First-principles data

[GGA-PBEsol] hexagonal NbTa2C3 (space group P-62m, No. 189), (10-11) face, 5.0 Å film: surface energy = 2.44 J/m2
[r2SCAN+rVV10] monoclinic CuAl2 (space group P2/m, No. 10), (001) face, 6.5 Å film (remark: doubtful: it includes the strain energy of another functional's geometry): surface energy = 1.18 J/m2
[GGA-PBE] orthorhombic dicadmium stannate, (010) face, 5.1 Å film: surface energy = 0.76 J/m2
[r²SCAN] PdNiGaAs (space group Pmn21), (100) surface, 7.0 Å film: surface energy = 1.23 J/m2
[MACE-MPA-0 (machine-learned potential)] orthorhombic hafnium(IV) silicate (HfSiO4) (space group Cmmm, No. 65), (010) face, 6.5 Å film: surface energy = 0.90 J/m2
[DFT-LDA] rhombohedral ordered InAs0.8Sb0.2 (space group R3m, No. 160), (11-20) face, 4.4 Å film (remark: doubtful: it includes the strain energy of another functional's geometry): surface energy = 0.50 J/m2
[DFT-LDA] WC-type MoN (space group P-6m2), (11-20) surface, 7.1 Å film (remark: doubtful: it includes the strain energy of another functional's geometry): surface energy = 2.52 J/m2
[Stillinger-Weber (force field)] Cd6S3TeSe2 (space group P31m), (10-10) surface, 6.5 Å film: surface energy = 0.80 J/m2